HSE06 predicts that Si on Hf's site next to interstitial Li in monoclinic HfO2 (P21/c) (in its lowest form at each charge) (remark: not checked against measurements) has a hydrostatic strain-induced shift in formation energy for charge state q = -1 at ΔV/V = -1.5%, with E_F at the valence band maximum of 197 meV, a hydrostatic strain-induced shift in formation energy for charge state q = -1 at ΔV/V = +1.5%, with E_F at the valence band maximum of -179 meV, a change in defect formation energy at -2% biaxial strain in the (001) plane for charge state -1, with the Fermi level at the VBM of 430 meV, a change in defect formation energy at +2% biaxial strain in the (001) plane for charge state -1, with the Fermi level at the VBM of -428 meV, a ΔE_f (q = -1, E_F = E_VBM) at -1% strain under uniaxial stress along [100] of 131 meV and a ΔE_f (q = -1, E_F = E_VBM) at +1% strain under uniaxial stress along [100] of -139 meV.
HSE06 predicts that P on Si's site next to P on Si's site in Si2N2O (Cmc21) (in its lowest form at each charge) (remark: the pair may not be bound; not checked against measurements) has a hydrostatic strain-induced shift in formation energy for charge state q = +2 at ΔV/V = -1.5%, with E_F at the valence band maximum of -204 meV, a hydrostatic strain-induced shift in formation energy for charge state q = +2 at ΔV/V = +1.5%, with E_F at the valence band maximum of 191 meV, a change in defect formation energy at -2% biaxial strain in the (001) plane for charge state +2, with the Fermi level at the VBM of -515 meV, a change in defect formation energy at +2% biaxial strain in the (001) plane for charge state +2, with the Fermi level at the VBM of 415 meV, a ΔE_f (q = +2, E_F = E_VBM) at -1% strain under uniaxial stress along [100] of -110 meV and a ΔE_f (q = +2, E_F = E_VBM) at +1% strain under uniaxial stress along [100] of 112 meV.